DFT results

surface decomposition of CH3CHNCH3* to CH3CNCH3* + H* on the Al termination of θ-CuAl2(001) by RPBE//rev-vdW-DF2 (remark: not checked against measurements) → reaction energy (each species adsorbed separately) 0.70 eV
a-HfO2 slab with 6.7 surface OH per nm², reaction Hf(NMe2)4 → HfC8H24N4(H)* (in which the surface's O-H bond parts, with what it took from the surface in brackets; Hf(NMe2)4 = tetrakis(dimethylamido)hafnium) at a full inhibitor layer of bis(dimethylamino)dimethylsilane (bound by SiMe2(NMe2)2 + H* → SiC4H12N* + C2H7N; 1.7 per nm²), 1.19 nm² cell by optB88-vdW//r²SCAN+rVV10 (remark: not checked against measurements; a product has no bond to the surface, and might desorb; one patch of a glass that a learned potential made) → reaction energy (from the separated reactants to the adsorbed products) -0.60 eV
the reaction cyclo[CH2CH2CH2CH2CH]* → cyclo[CH2CH2CH2CHCH]* + H* on Rh(111) by RPBE//rev-vdW-DF2 (remark: not checked against measurements) → reaction energy (each species adsorbed separately) -0.32 eV
the reaction Hf(NH)Br* → Hf(NH)* + Br* on Hf/N-terminated HfN(100) by rev-vdW-DF2 (remark: this method puts whole depositions too far uphill; the program warned about an electronic state) → reaction energy (each species adsorbed separately) 0.81 eV
bare Co(0001), reaction MoCp2H2 → C10H11Mo* + H* (by C-H scission; MoCp2H2 = bis(cyclopentadienyl)dihydridomolybdenum), 0.84 nm² cell by optB88-vdW//r²SCAN+rVV10 (remark: not checked against measurements) → reaction energy (from the separated reactants to the adsorbed products) -2.02 eV
hydroxylated bixbyite Y2O3(111), with 3.1 bridging OH per nm², reaction OH* + MeSO3H → O3SMe* + H2O (surface group's replacement), 1.94 nm² cell by rev-vdW-DF2//r²SCAN+rVV10 (remark: not checked against measurements) → reaction energy (from the separated reactants to the separated products, at the best site found) -1.74 eV
the reaction SiCl2CH2CHCH2* → SiClCH2CHCH2* + Cl* on Si-terminated CoSi2(111) by optB88-vdW//rev-vdW-DF2 (remark: not checked against measurements) → reaction energy (each species adsorbed separately) 0.19 eV
hydroxylated α-cristobalite SiO2(101) with 4.9 single silanols per nm², reaction O-H* + B2H6 → O-B2H5* + H2 (first ligand exchange), 1.63 nm² cell by ωB97M-V//r²SCAN+rVV10 with a CCSD(T) cluster correction (remark: not checked against measurements; other bonds change too) → reaction energy (from the separated reactants to the separated products) -0.09 eV, reaction energy (from the separated reactants to the adsorbed products, before desorption) 0.02 eV, desorption energy of the gaseous product -0.11 eV
a-Y2Si2O7, reaction Y-O + HF → Y-F + H-O of one molecule with one Y-O bond, at one 2.41 Å bond picked for a low transition state, with the attacked Y bonded to 8 O, and the leaving O to 1 Si and 3 Y at angles of 96°, 101° and 151° to the bond by rev-vdW-DF2 on r²SCAN+rVV10 geometries (remark: the same calculation in r2SCAN+rVV10 missed its lab check on reaction energies; a learned potential made the glass; other bonds change too; the search is unsure in glasses with a metal; the molecule falls apart with no barrier; the attacked bond doesn't fully break) → reaction energy (from the free gas and the empty glass, negative if favourable) -1.45 eV
elementary step *MoCl → *Mo + *Cl on Mo(110) by r²SCAN+rVV10//rev-vdW-DF2 (remark: this method puts whole depositions too far uphill) → reaction energy (each species adsorbed separately) -0.32 eV
bare Ru(0001), reaction HfI4 → HfI4* (between the inhibitors) at a full inhibitor layer of 3-hexyne (bound by hexyne → C6H9* + ½ H2; 3.2 per nm²), less one molecule per cell,, 1.57 nm² cell by optB88-vdW//r²SCAN+rVV10 (remark: not checked against measurements; the inhibitors move aside, over an unknown barrier) → reaction energy (from the separated reactants to the adsorbed products) -2.57 eV
elementary step TiBr4* + AlCl2* → AlBrCl2* + TiBr3* on the Al-terminated (110) surface of γ-TiAl by RPBE//rev-vdW-DF2 (remark: this method puts whole depositions too far uphill; may include the slab's own magnetism) → reaction energy (each species adsorbed separately) 0.05 eV
CH2CHCHCH* dissociation to CHCHCHCH* + H* over the hexagonal MoSi2(10-11) surface with Si termination by rev-vdW-DF2 (remark: not checked against measurements) → reaction energy (each species adsorbed separately) -0.10 eV
a-SrTiO3, reaction Ti-O + H2O → Ti-OH + H-O of one molecule with one Ti-O bond, at one 1.8 Å bond picked for a low transition state, with the attacked Ti bonded to 5 O, and the leaving O to 1 Ti and 3 Sr at angles of 100°, 100° and 106° to the bond by PBE0-D3(BJ) on r²SCAN+rVV10 geometries (remark: the same calculation in r2SCAN+rVV10 missed its lab check on reaction energies; a learned potential made the glass; other bonds change too; the search is unsure in glasses with a metal; the attacked bond doesn't fully break) → reaction energy (from the free gas and the empty glass, negative if favourable) -0.84 eV
H2* dissociation to 2 H* on the Ir(111) surface covered with 2.5 EtCp per nm², 1.61 nm² cell by r²SCAN+rVV10//rev-vdW-DF2 (remark: not checked against measurements; it may split as it lands) → reaction energy (each species adsorbed separately) -1.03 eV
SiH2Cl2* → SiH2Cl* + Cl* on W(110) by r²SCAN+rVV10//rev-vdW-DF2 (remark: not checked against measurements) → reaction energy (each species adsorbed separately) -0.90 eV
bare Pt(111), reaction [C2H3O2]* + MoCl5 → Cl* + [C2H3O2]MoCl4* at a full inhibitor layer of acetic acid (bound by AcOH → C2H3O2* + ½ H2; 7.2 per nm²), less one molecule per cell,, 1.67 nm² cell by rev-vdW-DF2//r²SCAN+rVV10 (remark: not checked against measurements; a product has no bond to the surface, and might desorb) → reaction energy (from the separated reactants to the adsorbed products) -1.47 eV
Si(111) capped by a monolayer of F, one on each topmost Si, etch step (*Si)3SiF + H(g) → (*Si)2SiHF + *Si• (H• breaking the Si-Si back bond), 1.15 nm² cell by RPBE//r²SCAN+rVV10 (remark: not checked against measurements; its electronic state is in doubt) → reaction energy (from the separated reactants to the product) -0.78 eV
hydroxylated α-Al2O3 substrate, (0001) face, bridging OH site density 15.3 nm⁻², reaction O-H* + O-InMe2* → (O)2InMe* + CH4 (later ligand exchange; following O-H* + InMe3 → O-InMe2* + CH4; the grafted In is bonded to one O and one OH of the surface), 1.37 nm² cell by HSE06-D3(BJ)//r²SCAN+rVV10 (remark: not checked against measurements) → reaction energy (to the separated products) -0.41 eV, reaction energy (to the adsorbed products, before desorption) -0.63 eV, desorption energy of the gaseous product 0.22 eV
amorphous TiO2 with 4.1 OH per nm², reaction TiCl4 → TiCl3* + Cl*, 1.46 nm² cell by optB88-vdW//r²SCAN+rVV10 (remark: not checked against measurements; one patch of a glass that a learned potential made) → reaction energy (from the separated reactants to the adsorbed products) -1.03 eV
non-crystalline Si3N4 with 4.3 surface NH2 and 4.3 surface NH per square nanometer, reaction [C5H7O2]* + RuCpEt(CO)2 → [C5H7O2]Ru(C5H5)Et(CO)* + CO (RuCpEt(CO)2 = dicarbonyl(cyclopentadienyl)(ethyl)ruthenium) at a full inhibitor layer of acetylacetone (enol) (bound by Hacac + NH2* → C5H7O2* + NH3; 3.4 per nm²), less one molecule per cell,, 1.16 nm² cell by optB88-vdW//r²SCAN+rVV10 (remark: not checked against measurements; its edge-sharing tetrahedra may be unusually reactive; one patch of a glass that a learned potential made; the separated products may be too high; the slab has a lower form) → reaction energy (from the separated reactants to the separated products) 0.96 eV
decomposition of adsorbed SiHN(CH3)2 to adsorbed N(CH3)2 and adsorbed SiH on Co/Si-terminated CoSi(100) by rev-vdW-DF2 (remark: not checked against measurements) → reaction energy (each species adsorbed separately) 0.21 eV
reaction Ti(CH3CH(CH3)O)3(NH2)* → Ti(CH3CH(CH3)O)3* + NH2* on N/Ti-terminated TiN(100) by r²SCAN+rVV10//rev-vdW-DF2 (remark: this method puts whole depositions too far uphill) → reaction energy (each species adsorbed separately) 1.81 eV
H-covered Si0.75Ge0.25(001)-2×1, coherently strained to Si (−1.0% in-plane strain), reaction H* + H* → H2(g) (recombinative desorption) at the two atoms of one dimer (Si-H and Ge-H), 2.36 nm² cell by HSE06-D3(BJ)//r²SCAN+rVV10 (remark: not checked against measurements; one random arrangement of the alloy; other bonds change too; the surface rearranged as it relaxed) → reaction energy (to the separated products) 1.79 eV, reaction energy (to the adsorbed products, before desorption) 1.70 eV, desorption energy of the gaseous product 0.09 eV